{"formula": "monoclinic HfMoO4(TeO3)", "sg": "P21/m", "xc": "r2SCAN+D4", "enthalpy of formation [eV atom⁻¹]": -2.3}
{"formula": "tetragonal NaFeS2", "sg": "I-42d", "xc": "DFT-r2SCAN", "enthalpy of formation [eV atom⁻¹]": -0.8}
{"formula": "Ra2TiPoO6", "sg": "I4mm", "xc": "r2SCANh", "enthalpy of formation [eV atom⁻¹]": -2.6}
{"formula": "LiBa2PuO6", "sg": "Fm-3m", "xc": "DFT-r2SCAN", "enthalpy of formation [eV atom⁻¹]": -2.8}
{"formula": "ThIrGa", "sg": "P-62m", "xc": "DFT-r2SCAN", "enthalpy of formation [eV atom⁻¹]": -1.0}
{"formula": "Mg3TiCu2", "sg": "P4/nmm", "xc": "DFT-r2SCAN", "enthalpy of formation [eV atom⁻¹]": -0.1}
{"formula": "tetragonal K2FeInO4", "sg": "I-4", "xc": "r2SCAN+rVV10", "enthalpy of formation [eV atom⁻¹]": -1.7}
{"formula": "Pb2ScRuO6", "sg": "C2/m", "xc": "DFT-r2SCAN", "enthalpy of formation [eV atom⁻¹]": -1.9}
{"formula": "orthorhombic GdZn3", "sg": "Pnma", "xc": "DFT-PBE", "enthalpy of formation [eV atom⁻¹]": -0.4}
{"formula": "CsCl-type LiPd", "sg": "Pm-3m", "xc": "DFT-r2SCAN", "enthalpy of formation [eV atom⁻¹]": -0.4}
{"formula": "LiNiFeO3", "sg": "P3m1", "xc": "DFT-r2SCAN", "enthalpy of formation [eV atom⁻¹]": -1.6}
{"formula": "triclinic Tl3Bi2Mn2F13", "sg": "P1", "xc": "DFT-r2SCAN", "enthalpy of formation [eV atom⁻¹]": -2.4}